DFT results

We ran PBEsol on BaNiSn [P213] and found that its polycrystalline Poisson's ratio ν (Hill average) is 0.338, its polycrystalline P-wave velocity is 3.447 km/s, its polycrystalline transverse sound velocity is 1.705 km/s and its Debye characteristic temperature from elastic data is 190.4 K.
When Mg4Zr4Cu3AgIn4 [P-43m] is calculated with PET-OMAD-S (machine-learned potential), the polycrystalline Poisson's ratio ν (Hill average) is 0.357, the polycrystalline P-wave velocity is 4.284 km/s, the polycrystalline transverse sound velocity is 2.020 km/s and the Debye characteristic temperature from elastic data is 254.1 K.
When BaMnAl3 [Pm-3m] is calculated with HSE06, the polycrystalline Poisson's ratio ν (Hill average) is 0.204, the polycrystalline P-wave velocity is 5.903 km/s, the polycrystalline transverse sound velocity is 3.598 km/s and the Debye characteristic temperature from elastic data is 429.0 K.
We ran PBEsol on Ir4As4TeSe3 [R3] and found that its polycrystalline Poisson's ratio ν (Hill average) is 0.249, its polycrystalline P-wave velocity is 5.270 km/s, its polycrystalline transverse sound velocity is 3.045 km/s and its Debye characteristic temperature from elastic data is 383.7 K.